{"formula": "La6CoRu", "sg": "R-3, #148", "xc": "r2SCAN meta-GGA", "mean Bader atomic volume of lanthanum [Å³]": 34.8, "mean Bader atomic volume of cobalt [Å³]": 27.5, "mean Bader atomic volume of ruthenium [Å³]": 33.4}
{"formula": "Mg3Ga11", "sg": "Immm", "xc": "r2SCAN meta-GGA", "mean Bader atomic volume of magnesium [Å³]": 7.5, "mean Bader atomic volume of gallium [Å³]": 21.4}
{"formula": "HfCoPt2", "sg": "I4/mmm", "xc": "r2SCAN meta-GGA", "mean Bader atomic volume of hafnium [Å³]": 11.7, "mean Bader atomic volume of cobalt [Å³]": 11.8, "mean Bader atomic volume of platinum [Å³]": 18.9}
{"formula": "La4RhSb", "sg": "C2/c, #15", "xc": "r2SCAN meta-GGA", "mean Bader atomic volume of lanthanum [Å³]": 29.5, "mean Bader atomic volume of rhodium [Å³]": 26.9, "mean Bader atomic volume of antimony [Å³]": 41.0}